aqueous [Sr(C5H7O2)(OH)(H2O)5], distorted dodecahedral, singlet, ligand bound by 2 carbonyl O; ligand, in any protonation state: acetylacetonate by B3LYP-D4/C-PCM with no outer waters → shortest bond length from Sr to the ligand's carbonyl O 2.494 Å, longest bond length from Sr to the ligand's carbonyl O 2.550 Å, Sr–O(hydroxide) bond distance 2.525 Å, distance from Sr to the nearest coordinated water oxygen 2.618 Å, d_max(Sr–OH2) 2.825 Å
WCl₅ on the chlorinated monoclinic HfO₂ (1̄11) surface (Cl: 2.3 terminal, 6.9 bridging per nm²), associative (non-dissociative) adsorption at 0.76 nm⁻² by r2SCAN+rVV10 → surface preparation energy (distortion to the adsorption geometry) 0.10 eV, E_def(adsorbate) 0.42 eV, interaction energy of the deformed adsorbate and surface -1.17 eV, nonlocal correlation contribution to the adsorption energy (dispersion) -0.46 eV, change in zero-point vibrational energy on adsorption 0.02 eV, maximum adsorbate vibrational wavenumber (harmonic approximation) 408 cm^-1
decomposition of SiHCl₃* to SiHCl₂* + Cl* over Ni/Si-terminated NiSi(111) in the presence of coadsorbed CH₂CHCH₂ (1.7 nm⁻²), cell cross-section 1.16 nm^2 by RPBE//rev-vdW-DF2 (remark: the saddle is mainly another motion than the bond's breaking; the reactant is unbound in this method, so this means little) → reaction barrier measured from the adsorbed reactant 0.63 eV
Ge-centred dangling bond with Si₂Ge back-bonds near the SiO₂/Si₀.₂₅Ge₀.₇₅(001) interface with Si₀.₂₅Ge₀.₇₅ at its own relaxed lattice constant, 0.9 Å into the Si0.25Ge0.75 from interface 1, total charge 0, reaction: Ge-H + HF → Ge-F + H2 by r2SCAN + transition-state theory with a kT/h prefactor (remark: one path at one site in one model; an end point may not be fully relaxed; not checked against measurements) → log10 of the ZPE-corrected forward rate constant in s⁻¹ at 125 °C -7.4, log10 of the ZPE-corrected forward rate constant in s⁻¹ at 400 °C 1.2, log10 of the backward rate constant in s⁻¹, including ZPE correction, at 125 °C 2.1, log10 of the backward rate constant in s⁻¹, including ZPE correction, at 400 °C 6.7
GaAs (F-43m) at a substitutional Tl doping level of 6.9×10²⁰ cm⁻³ (Ga-site dopant fraction x = 3.12%), periodic charge-neutral doping, pristine r2SCAN lattice constants, SOC not included by HSE06 on r2SCAN geometries (remark: not checked against measurements) → v_doped/v_undoped (conduction band velocity, supercell folding corrected, at the filling level for one electron per dopant) 1, unfolded conduction-band spectral weight at the Fermi level expected for one electron per dopant 98 %, projection of the conduction band onto Tl atoms at the Fermi energy for one electron per dopant atom 3.2 %, projected weight of the undoped conduction band on the atom to be replaced, at the level one electron per dopant would reach 1.9 %
α-gallium nitride, potassium-for-gallium substitution, charge -2, atom: Ga with 4 N at 1.86 to 1.98 Å, 3.2 Å from the defect by HSE06 ΔSCF on r2SCAN geometries (remark: such values missed their lab check, which had only other elements) → change in gallium 2p binding energy from its perfect-crystal value -0.98 eV
Hf on Zr's site in amorphous ZrB2, mean over sites by DFT (r2SCAN) (remark: a learned potential made the glass) → QTAIM charge of Hf 1.54 e, Bader region volume of the Hf atom 13.6 Å^3, m_Hf 0 μ_B, distance between Hf and the closest atom 2.40 Å
hydroxylated rutile SnO₂(110) (OH_t 4.7 nm⁻², OH_br 4.7 nm⁻²), Ga atom (in CH4GaO; bonded to O and C, and to 2 O of the surface) of the adsorbed product of the step O-GaMe2* + H2O → O-GaMe(OH)* + CH4 (earlier: GaMe3 binds at O-H and loses Me as CH4), coverage = 0.78/nm2 by HSE06 ΔSCF on r2SCAN+rVV10 geometries (remark: its lab check passed, but had no case like this; its calibration, in a metal, may not carry over; the product may have lower forms) → EB(Ga 2p3/2) (adsorbate-free surface E_vac = 0, calibrated to one experimental line) 1122.97 eV
gaseous CrO2(OH)(OiPr), name: hydroxo(isopropoxo)dioxochromium by r2SCAN-D4//ωB97X-D3(BJ) (remark: not checked against measurements; the double hybrid and the other functionals disagree; the ion is at best metastable) → AIE 9.71 eV
β-Si₃N₄(0001) surface terminated with 6.0 NH₂ and 6.0 NH per nm², band of the wag of CH2 bonded to C and Ru (the higher in wavenumber of 2 such; one mode per cell) at the reacting site after the step Ru(dmbd)(CO)3 → Ru(dmbd)(CO)2* + CO (dmbd = 2,3-dimethylbutadiene), supercell cross-section 1.5 nm² by DFT (PBEsol) (remark: not checked against measurements; the product may have lower forms) → infrared intensity per cell for polarization perpendicular to the surface 0.0 km/mol
H₂ adsorbed on Ir(111) already carrying 7.8 CO adsorbates per square nanometre, cell cross-section 1.03 nm^2 by RPBE//rev-vdW-DF2 (remark: the same calculation in rev-vdW-DF2 missed its lab check on clean surfaces) → ΔE_ads (negative for stable adsorption) 0.00 eV, E_ads − E_ads(clean surface), positive if weaker -0.02 eV
m-zirconium dioxide, nitrogen-for-oxygen substitution complexed with a niobium-for-zirconium substitution, most favourable atomic arrangement for each defect charge by hybrid DFT (HSE06) (remark: the pair may not be bound; the supercell may bias an open shell's anisotropy; its two charges lie on unlike sites or axes; not checked against measurements) → CTL (-1/-2) referenced to the valence band edge, cell volume changed hydrostatically by -1.5% 4.916 eV, CTL (-1/-2) referenced to the valence band edge, cell volume changed hydrostatically by +1.5% 4.773 eV, thermodynamic transition level ε(-1/-2) relative to the valence band maximum under -2% biaxial strain in the (001) plane 5.073 eV, thermodynamic transition level ε(-1/-2) relative to the valence band maximum under +2% biaxial strain in the (001) plane 4.639 eV, defect level E(-1/-2) − Ev, uniaxially stressed along [100] to -1% strain 4.908 eV, defect level E(-1/-2) − Ev, uniaxially stressed along [100] to +1% strain 4.767 eV
a-In-Zn-O (cation ratio In:Zn = 1:5), O atom (bonded to 1 In and 3 Zn at 1.96 to 2.10 Å), pristine structure from quench run 4 by r2SCAN with semicore states (remark: such values missed their lab check; a learned potential made the glass; the sign means little, as η is near 1) → ¹⁷O NMR quadrupolar coupling parameter C_Q 3.15 MHz
polar orthorhombic (Pca21) ZrO2 with Sc on 3.12% of the cation sites and V on 3.12% of the cation sites, stress-free, one quasi-random Zr30ScVO64 cell, uniform polarization reversal through the tetragonal structure by DFT (LDA) (remark: not checked against measurements; probably an upper bound) → energy barrier for polarization reversal 27.4 meV per formula unit
a-Ga-Zn-O (cation ratio Ga:Zn = 1:5), O atom (bonded to 4 Zn; 3.04 Å from the defect) at an O vacancy holding two H (charge 0; as two H on metals; the missing O was bonded to 2 Ga and 1 Zn; nearest metals Ga at 1.8 Å, Zn at 2.0 Å, Ga at 2.8 Å, Zn at 3.2 Å and Zn at 3.3 Å) by DFT (r2SCAN) (remark: not checked against measurements; a learned potential made the glass; includes a lasting rearrangement of the glass; with the core hole its sign may differ) → O 1s XPS binding energy shift (initial-state approximation) referenced to the mean of all O sites in the defect-free film 0.20 eV, initial-state oxygen 1s core-electron binding energy minus that of the same atom without the defect 0.46 eV
Ge(100)-2×1 with both atoms of every dimer capped by a single H, reaction Ge-H* + SiH(NMe2)3 → Ge-SiH(NMe2)2* + HNMe2 (ligand exchange on a hydrogen-ended surface), periodic surface cell, 1.28 nm² by rev-vdW-DF2//r2SCAN+rVV10 (remark: not checked against measurements) → activation energy from the adsorbed state 0.69 eV, relative energy of the transition state (zero = separated reactants) 0.17 eV, reverse activation energy from the adsorbed products 0.15 eV
wurtzite polymorph of GaN with P substituting for 8.33 of every 100 anions, Ga₄₈P₄N₄₄ cell at its equilibrium lattice parameters by DFT (PBEsol) (remark: not checked against measurements) → ε11^S (static, ⊥ c) 10.81, low-frequency dielectric constant for E ∥ c, clamped cell 12.23
SiMe3Cl adsorbed on zinc-blende ZnS(110), with one H2S for each top Zn, a third of them split into SH and H, coverage 0.82 per nm², intact by RPBE-D3//r2SCAN+rVV10 (remark: not checked against measurements) → binding energy to the surface (negative if bound) -0.42 eV
vitreous Y₂Si₂O₇, one H2 molecule, at one cell's bottleneck, in a ring of 2 Y, 3 Si and 5 O atoms, centred 1.72 Å from the nearest atom of the undisturbed glass, closest contact H to O 2.18 Å by r2SCAN+rVV10 (remark: not checked against measurements; a learned potential made the glass) → activation energy of permeability (peak of the lowest-barrier path across the glass, gas-phase reference) 1.12 eV, ETS − E_min for diffusion (TS: highest point of the easiest path through the glass, min: lowest-energy site) 1.20 eV, zero-point contribution to the permeation barrier 0.17 eV
dielectric stack of HfO₂ on nitrided SiO₂ on the (001) surface of silicon, Hf atom (bonded to 7 O at 2.04 to 2.25 Å; 4.9 Å into the amorphous HfO2 from the SiO2/HfO2 interface nearest the channel's lower face) in a stack by r2SCAN ΔSCF on HSE06 geometries (remark: atoms' shifts narrowly missed their lab check; one small model of the interface; a final state kept from drawing electrons into an empty level; the frozen core made Hf's shifts 21% too large in test molecules) → Hf 4f core-level shift with respect to the mean binding energy in the a-HfO₂ interior 0.15 eV
reaction AlH3(N(CH3)3)* → AlH3* + N(CH3)3* on Al/Co-terminated CoAl(110) precovered with 17.6 Co per nm², cell cross-section 0.91 nm^2 by r2SCAN+rVV10//rev-vdW-DF2 (remark: the same calculation in rev-vdW-DF2 missed its lab check on clean surfaces' barriers; the barrier may be far too high, as the path may not begin at the reactant's lowest pose; the energy of spin polarization is rev-vdW-DF2's; the path may rise further; only an estimate, as no saddle converged; the slab's lower magnetic state isn't used; further bonds break past the saddle) → energy of the activated complex relative to the reactant in the gas phase 0.02 eV
anatase-type TiO₂ with Ti-site co-doping by 1 Sc and 1 P per 16 formula units, most favorable arrangement found, P1 symmetry, no external stress by r2SCAN+rVV10 (remark: not checked against measurements) → mean distance between titanium and its coordinating neighbours 1.937 Å, effective coordination number (ECN) of titanium 5.7, mean distance between scandium and its coordinating neighbours 2.046 Å, effective coordination number (ECN) of scandium 4.8, mean distance between phosphorus and its coordinating neighbours 1.555 Å, effective coordination number (ECN) of phosphorus 4
a-Ga-Zn-O (cation ratio Ga:Zn = 1:1), Ga atom (bonded to 4 O; 2.22 Å from the defect) at an O vacancy (charge +2; the missing O was bonded to 2 Ga and 1 Zn; nearest metals Zn at 2.0 Å, Ga at 2.2 Å, Ga at 2.9 Å, Zn at 3.3 Å and Ga at 3.5 Å) by DFT (r2SCAN) (remark: not checked against measurements; a learned potential made the glass; without the cell's charged background, about 0.2 eV higher per unit of positive charge; with the core hole its sign may differ) → Ga 1s XPS binding energy shift (initial-state approximation) referenced to the mean of all Ga sites in the defect-free film 0.45 eV, initial-state gallium 1s core-electron binding energy minus that of the same atom without the defect 0.39 eV
Rh (space group Fm-3m), randomly placed Ti atoms on Rh sites, 12.0 per 100 lattice sites by DFT (PBEsol) → shortest Ti–Ti distance 2.74 Å, shortest Ti–Rh distance 2.51 Å, shortest Rh–Rh distance 2.59 Å
bare wurtzite ZnO(101̄0), ordered monolayer of the sulfonic acid C10H5F17O3S (R-SO3H → RSO3* + H*, R = 1H,1H,2H,2H-perfluorodecyl, H* on a surface anion), 2.98 molecules per square nanometre, with 1 in the computational cell by optB88-vdW on rev-vdW-DF2 geometries (remark: this kind of calculation missed its lab check; such changes were mostly too negative) → vacuum level shift ΔE_vac on coating, excluding band bending 0.70 eV
aqueous protolytic equilibrium [Cr(H₃SiO₄)(H₂O)₅]²⁺ ⇄ [Cr(H₃SiO₄)(OH)(H₂O)₄]⁺ + H⁺, ligand, in any protonation state: silicate by ωB97M-V/SMD//B3LYP-D4 with 12 explicit outer waters (remark: this method missed its lab check; the method's mean absolute error on like measurements is 1.6 log units) → −log Ka at 25 °C 1.3, ΔrG° at 25 °C 7.2 kJ mol⁻¹
reaction Ru(Me-amd)2(CO)2* → Ru(CH3NC(CH3)NCH2)(Me-amd)(CO)2* + H* on Ru(10-15) precovered with 5.9 CO per nm², 1.69 nm² cell, Me-amd: N,N'-dimethylacetamidinate by harmonic transition-state theory on RPBE//rev-vdW-DF2 (remark: any barrier to entering the layer is left out; may be too fast, as any rise to the separated fragments isn't counted) → common logarithm of the reaction probability per surface collision from the gas phase at 300 °C, layer blocking not included -24.4
gaseous Ni(allyl)(hfac)⁺, doublet, rearranged, cation of: (allyl)(hexafluoroacetylacetonato)nickel by ωB97X-D3(BJ) → ZPE 3.874 eV
cubic rhodium aluminide (RhAl) (space group Pm3̄m, No. 221), Ti impurity, chemical potentials bounded by the elemental phases or spontaneous vacancy formation, competing compounds not considered by optB86b-vdW on r2SCAN geometries (remark: the same calculation in r2SCAN missed its lab check; this route is in doubt) → equilibrium activation energy for diffusion by the Rh vacancy mechanism, relative to its most stable site (Rh-rich limit) 8.75 eV, equilibrium activation energy for diffusion by the Rh vacancy mechanism, relative to its most stable site (Al-rich limit) 3.55 eV
12.8 S atoms nm⁻² on initially bare CoSi₂(111) ending in a Si-Co-Si trilayer, removal of one surface atom as Co(g), 1.10 nm^2 surface supercell by r2SCAN+rVV10 (remark: not checked against measurements; a rebuilt layer, which a real surface needn't reach; an upper bound) → energy required for removal at the least strongly held site found, any ligands being taken from the surface 6.04 eV
cubic gallium arsenide, gallium-on-arsenic antisite complexed with a nitrogen-for-arsenic substitution, charge -1, spin 1/2, about C1 symmetry, nucleus: As with 4 Ga at 2.44 to 2.59 Å, 3.81 Å from the atom with the most spin by hybrid DFT (HSE06) (remark: the isotropic part lacks core polarization; in a test radical the isotropic part was over 25% off the all-electron value) → ⁷⁵As isotropic hfcc 64.7 MHz, ⁷⁵As anisotropic hyperfine constant b (A∥ = a + 2b) 15.0 MHz
amorphous indium gallium zinc oxide with an atomic ratio of In:Ga:Zn = 3:2:1, In atom (neighbours O at 2.07, 2.12, 2.23, 2.39 and 2.39 Å; H at 1.77 Å; nearest metal In at 3.12 Å; 1.77 Å from the defect) at an O vacancy holding two H (charge 0; as two H on metals; the missing O was bonded to 3 In and 1 Ga; nearest metals In at 2.1 Å, Ga at 2.2 Å, In at 2.4 Å, In at 2.4 Å and Ga at 3.7 Å) by LAK on r2SCAN geometries (remark: such values missed their lab check, which had only other elements; a learned potential made the glass) → ¹¹⁵In nuclear quadrupole coupling constant (C_Q) 402 MHz, electric field gradient asymmetry parameter 0.81